Computed values

crystal	space group	case	functional	remark	result
amorphous HfO2 surface bearing 6.7 OH groups per nm²	-	reaction C6H6N* + H2 → aniline + H* at a full inhibitor layer of aniline (bound by aniline + OH* → C6H6N* + H2O; 4.2 per nm²), 1.19 nm² cell, gas at 10 Pa	transition-state theory on optB88-vdW//r²SCAN+rVV10	r2SCAN+rVV10 missed its lab check on layers' densities and losses; a lower path may exist; one patch of a glass that a learned potential made	Ea(from adsorbed state, 250 °C) in the Arrhenius rate law 1.04 eV; log10 of the rate constant from the adsorbed state in s⁻¹ at 250 °C 1.7; log10 of the reverse rate constant in s⁻¹ at 250 °C 12.7; lg of the reactive collision probability at the surface at 250 °C -13.9
body-centered cubic Mo	-	iron at a substitutional site	RPBE	the same calculation in PBEsol missed its lab check	relaxation volume -3.1 Å3; slope of the defect formation energy versus biaxial strain in the (110) plane (tensile positive) 53 meV/%; formation energy change per unit tensile strain under [100] uniaxial stress 24 meV/%
Mo substituting for Rh at the Σ3 (111)[1-10] symmetric tilt grain boundary in CsCl-type RhAl	-	one solute atom per 0.61 nm²	PBEsol	not checked against measurements; the fracture surfaces are metastable	Rice-Wang change in work of separation per solute atom, solute at its most stable site on either fracture surface (negative if embrittling) 0.93 eV
bare wurtzite ZnO(10-10)	-	ligand transfer O* + COF2 → O-COF* + F*, which hands F to a top Zn atom (originally bonded to 3 O), 1.34 nm² cell	r²SCAN+rVV10	-	zero-point correction to the activation barrier from the adsorbed state -0.02 eV; zero-point vibrational energy correction to the TS energy, with separated reactants as the zero of energy 0.02 eV; ZPE correction to the adsorption energy before reaction 0.04 eV; ZPE correction to the reaction energy (separated reactants → product) 0.03 eV
3C-SiC	F-43m	Mo on C's site, charge +2, Mo relaxed off the site, no free-carrier scattering, 1e20 defects/cm³	r²SCAN + T-matrix and Boltzmann transport	this method missed its lab check on dopants that give free carriers	mean rate of pure mass-difference scattering of phonons by defects at 2 THz 0.72 ns⁻¹; mean rate of pure mass-difference scattering of phonons by defects at 3 THz 5.3 ns⁻¹; mean rate of pure mass-difference scattering of phonons by defects at 4 THz 31 ns⁻¹; mean rate of pure mass-difference scattering of phonons by defects at 6 THz 360 ns⁻¹; mean rate of pure mass-difference scattering of phonons by defects at 8 THz 96 ns⁻¹; mean rate of pure mass-difference scattering of phonons by defects at 12 THz 69 ns⁻¹
wurtzite-structure GaN containing 8.33 at.% magnesium and 8.33 at.% silicon relative to total cations	-	(0001) film at 0% biaxial strain, one quasi-random Ga40Mg4Si4N48 cell	r²SCAN+rVV10	not checked against measurements	unit-cell edge length a 3.170 Å; unit-cell parameter c 5.159 Å
an O vacancy in amorphous InGaZnO4 (cooled at 270 K/ps)	-	168-atom sample no. 7	HISS	a learned potential made the glass; not checked against measurements; corrected for the glass's own relaxation	EC − ε(+2/0) with each charge state at its lowest-energy site 0.04 eV
pristine Co(0001)	-	reaction MoO2Br2 → MoO2Br* + Br*, 0.84 nm² cell	r²SCAN+rVV10	this method missed its lab check on barriers	ΔE‡ relative to the separated reactants -3.04 eV
aqueous cleavage of the B-O bond of B(OH)2-OSi(OH)3 (a cluster model of borosilicate glass) by HF with HCl	-	3 further explicit waters, etchant at 1 mol/L, its parts already together, associative path	r²SCAN-D4/SMD//B3LYP-D4	this method missed its lab check	free energy of the pre-reaction complex with respect to the isolated reactants at 25 °C 15.6 kJ/mol; G(TS1) − G(separated reactants) for B–F bond formation with H transfer at 25 °C 31.0 kJ/mol; relative Gibbs energy of intermediate 1 (adduct, 25 °C, separated reactants = 0) 20.8 kJ/mol; ΔG of the second intermediate vs. separated reactants (adduct, 25 °C) 22.7 kJ/mol; free energy at 25 °C of the third activated complex (cleavage of the B-O bond) with the separated reactants taken as zero 29.0 kJ/mol; Gibbs free energy change from the separated reactants to the product complex at 25 °C 10.0 kJ/mol
formation of the Al(O2CH)⁺/O2CH⁻ ion pair in electron collisions with free Al(O2CH)2 molecules	-	-	r²SCAN-D4//ωB97X-D3(BJ)	not checked against measurements	thermochemical threshold Eth(0 K) 8.76 eV
dissociative electron attachment to gas-phase SnF2Br yielding Br⁻ and SnF2	-	-	ωB97M-V//ωB97X-D3(BJ)	not checked against measurements	thermochemical threshold Eth(0 K) -2.23 eV
Mg dopant on the Hf site at the 180° (010) domain wall in orthorhombic Pca2_1 HfO2	-	with the tetragonal pattern reversed and the polar layers in register, which is locally Pbca, charge -2, defect at (0, 0, 0) of the non-polar parent's cell, one defect per 53 Å² of wall	r²SCAN+rVV10	not checked against measurements; uncorrected for its images' field, which can attract the wall	trapping energy of the defect at the domain wall, positive if attractive 0.039 eV; magnitude of the defect energy difference between the two domains 0.000 eV
SrTiO3 (perovskite)	-	(001) film at +2% biaxial strain, space group Ima2, pseudocubic axes a ≤ b, single domain at 0 K and fixed strain	PBEsol	the same calculation in r2SCAN+rVV10 missed its lab check; the cell is polar, so this may be a frozen ferroelectric's response; omits the quantum motion that keeps real SrTiO3 non-polar	lowest principal value of the static dielectric constant κ 40.8; intermediate principal component of the diagonalized static dielectric tensor 87.4; maximum static dielectric eigenvalue ε_max 106
gas-phase reaction AlH2(NEtMe) → AlH + HNEtMe	-	-	r²SCAN-D4//PBE0-D3(BJ)	not checked against measurements; the program warned about an electronic state	Δ‡H at 298 K (one step) 257.5 kJ/mol
(Ga2Al)≡N• dangling bond near the Si3N4/polar Al0.25Ga0.75N interfaces	-	0.9 Å into the Al0.25Ga0.75N from interface 2, the N face, (000-1), of Al0.25Ga0.75N against Si3N4, total charge 0, reaction: N• + H2 → N-H + H	HSE06	one path at one site in one model; the released atom ends up bonded, not free; an end point may not be fully relaxed; more than one step, with one saddle converged; not checked against measurements	barrier for the forward reaction 0.25 eV
(11-20) surface of hexagonal close-packed ruthenium with one adsorbed chlorine atom per surface cell	-	80 Å² surface cell	r²SCAN + Boltzmann transport	this method missed its lab check	non-specularity 1 − p of electron scattering (0 if specular) 0.733; surface-scattering contribution to the resistivity–thickness product per surface, thick-film limit, averaged over current directions 5.64 μΩ cm nm; thickness-normalized surface resistivity contribution, Δρ·t per surface, thick film, [0001] current direction 3.01 μΩ cm nm; thickness-normalized surface resistivity contribution, Δρ·t per surface, thick film, [1-100] current direction 8.27 μΩ cm nm; σ_diff per defect 8.3 Å²; resistivity-thickness product increment from surface defects, per unit areal density (1 nm⁻²), referenced to the clean surface 0.64 μΩ cm nm
NH2/NH-terminated amorphous Si3N4 (4.3 NH2/nm², 4.3 NH/nm²)	-	reaction N-H* + Ru(EtCp)2 → N-Ru(EtCp)* + EtCpH (Ru(EtCp)2 = bis(ethylcyclopentadienyl)ruthenium) at a full inhibitor layer of benzotriazole (bound by benzotriazole + NH2* → C6H4N3* + NH3; 3.4 per nm²), 1.16 nm² cell, gas at 10 Pa	transition-state theory on optB88-vdW//r²SCAN+rVV10	not checked against measurements; a structure isn't fully relaxed; from a constrained structure, not a true saddle; its edge-sharing tetrahedra may be unusually reactive; one patch of a glass that a learned potential made; the slab has a lower form; with estimated vibrations	Ea(from adsorbed state, 250 °C) in the Arrhenius rate law 6.22 eV; log10 of the rate constant from the adsorbed state in s⁻¹ at 250 °C -47.0; lg of the reactive collision probability at the surface at 250 °C -57.4
O at the Σ7 (111) twist grain boundary in fcc Cu	-	most stable site, one solute atom per 1.16 nm²	r2SCAN	-	solute-to-nearest-Cu distance for the O solute 1.99 Å; net Bader charge of the O solute -1.14 e; volume of the Voronoi polyhedron around the O solute 8.3 Å3
adsorbed SiCl4 on alpha-cristobalite SiO2(101), 4.9 single SiOH/nm²	-	coverage 0.61 per nm², intact	RPA@PBEsol//r²SCAN+rVV10	not checked against measurements	adsorption energy (negative if bound) -0.30 eV
hydroxylated α-Al2O3(0001) surface with 15.3 bridging OH groups per nm²	-	O atom (in a molecule with no bond to the surface; bonded to H and C; accepting an H bond from O, donating an H bond to O) of intact adsorbed hexafluoroacetylacetone (enol), coverage 0.73 per nm²	r²SCAN ΔSCF on r²SCAN+rVV10 geometries	not checked against measurements; at best metastable, as a reacted form is lower	initial-state part of the O 1s shift (relative to O bonded to H and C in gaseous Hhfac) 0.01 eV
antipolar orthorhombic (Pbca) ZrO2 with Sc on 6.25% of the cation sites and compensating vacancies on 1.56% of the O sites	-	clamped to the polar phase's (111) plane at +2% biaxial strain, in its own lowest orientation, one quasi-random Zr30Sc2O63 cell	r²SCAN+rVV10	not checked against measurements	shortest pseudocubic lattice parameter 5.081 Å; intermediate edge length of the pseudocubic cell 5.141 Å; longest edge of the pseudocubic cell 5.289 Å
an isolated pair of neutral V and Nb atoms	-	lowest electronic state found, head-on collision, by centre-of-mass energy	scalar-relativistic r²SCAN	not checked against measurements	minimum interatomic separation R_min in a collision at 300 eV 0.799 Å; minimum interatomic separation R_min in a collision at 1000 eV 0.581 Å; minimum interatomic separation R_min in a collision at 3000 eV 0.4004 Å
TaN	P-6m2	freestanding 2.16 nm thick membrane with (0001) surface orientation, made, 15 atomic layers, both faces Ta-terminated, 300 K, current along [11-20]	PBEsol on rescaled r²SCAN geometries	not checked against measurements; functionals differ widely on its moments	width-normalized ballistic conductance at ΔEF = -0.2 eV 11.2 G₀/nm; width-normalized ballistic conductance at ΔEF = -0.1 eV 10.7 G₀/nm; width-normalized ballistic conductance at ΔEF = +0.1 eV 7.57 G₀/nm; width-normalized ballistic conductance at ΔEF = +0.2 eV 6.32 G₀/nm
Si0.5Ge0.5(100)-2×1 capped with one Cl per dimer atom	-	etch step (*Si)2GeCl2 + Cl2(g) → (*Si)GeCl3 + *SiCl (Cl2 breaking the Ge-Si back bond; once the site has reacted with 1 Cl2), at a site where one Ge atom starts bonded to Cl at 2.14, Cl at 2.24, Si at 2.37, Si at 2.46 Å, 1.22 nm² cell	transition-state theory on RPBE//r²SCAN+rVV10	r2SCAN+rVV10 missed its lab check on barriers; a lower path may exist; includes the strain of a crowded layer; one random arrangement of the alloy	log10 of the rate per empty site in s⁻¹ for gas-phase reactant at 1 Torr crossing the barrier at 25 °C -19.5; log10 of the rate per empty site in s⁻¹ for gas-phase reactant at 1 Torr crossing the barrier at 250 °C -10.2; log10 of the rate per empty site in s⁻¹ for gas-phase reactant at 1 Torr crossing the barrier at 600 °C -5.1
Al-doped wurtzite ZnO with Al on 12.5% of cation sites and charge-compensating vacancies on 6.25% of cation sites	-	stress-free, one quasi-random Zn39Al6O48 cell, single domain	r²SCAN+rVV10	not checked against measurements	piezoelectric stress constant e33 1.35 C/m²; piezoelectric stress constant e31 -0.65 C/m²; piezoelectric stress constant e15 -0.48 C/m²; piezoelectric stress constant e31,f of a clamped thin film -1.35 C/m²
gas-phase dissociative ionization e⁻ + PhPO3H2 → C6H6O2P (SMILES O=[P](O)c1ccccc1) + OH⁺ + 2 e⁻	-	parent molecule: phenylphosphonic acid	r²SCAN-D4//ωB97X-D3(BJ)	not checked against measurements	thermochemical threshold Eth(0 K) 17.77 eV
an extra Ti atom in amorphous MoN	-	relaxed from the largest voids, mean over sites	r2SCAN	this method missed its lab check; a learned potential made the glass; single hops understate the barrier to diffusion	lowest hopping barrier (single jump) 1.45 eV; formation energy of the saddle-point configuration of the lowest-barrier hop, with μ_Ti = E(bulk Ti) -0.83 eV
H interstitial in amorphous In-Ga-Zn-O (In:Ga:Zn = 2:2:1)	-	charge -1, as a hydroxyl whose O is bonded to Ga at 2.07 Å, In at 2.27 Å, In at 2.35 Å, with the next O 2.16 Å from H	r2SCAN	a learned potential made the glass; this method's wavenumbers just missed their lab check	ν_O-H (harmonic) 3690 cm-1; O-H bond length 0.969 Å; q_Bader(H) 0.58 e
amorphous In-Ga mixed oxide with a molar In-to-Ga ratio of 1:1	-	O atom (bonded to 2 In and 1 Ga; 2.99 Å from the defect) at an O vacancy holding one H (charge +1; as H on metal; the missing O was bonded to 2 In and 1 Ga; nearest metals In at 1.8 Å, In at 2.0 Å, Ga at 2.8 Å, In at 3.6 Å and Ga at 3.7 Å)	HSE06 on r²SCAN geometries	such values missed their lab check; a learned potential made the glass; includes a lasting rearrangement of the glass	¹⁷O quadrupole coupling C_Q (eQV_zz/h) 4.71 MHz
gas-phase reaction Mo(OMe)6 → MoH(OMe)5 + HCHO	-	-	ωB97M(2)//PBE0-D3(BJ)	not checked against measurements	Δ‡H at 298 K (one step) 209.9 kJ/mol
Mg3Ru2	P4132	r2SCAN structure	r2SCAN	-	ρ₀λ product (constant mean free path approximation) 31.9 ×10⁻¹⁶ Ω m²
the gas-phase reaction SiI3N(C(CH3)(NCH(CH3)2))(CH(CH3)2) → SiI2N(C(CH3)(NCH(CH3)2))(CH(CH3)2) + I	-	-	a collision-limit estimate on ωB97M-V//PBE0-D3(BJ) with Lindemann falloff	not checked against measurements	log10 of the upper limit to the rate constant in s⁻¹ at 300 °C in 100 Pa of N2 -4.6